According to RPBE//r2SCAN+rVV10, the reaction O-H* + Ge(OMe)4 → O-Ge(OMe)3* + MeOH (first ligand exchange) on α-cristobalite SiO2(101) with 4.9 single silanols per nm² (1.63 nm² cell) (remark: not checked against measurements) has an initial-state adsorption energy ΔE$_{ads}$ (negative if energetically favourable) of -0.08 eV, an energy of the separated products relative to the separated reactants of -0.07 eV, a final-state energy with the by-product desorbed, referenced to the isolated reactants (best site found) of -0.13 eV, a reaction energy from isolated reactants to adsorbed products (before desorption) of -0.18 eV and an E$_{des}$ of the gas-phase product of 0.11 eV.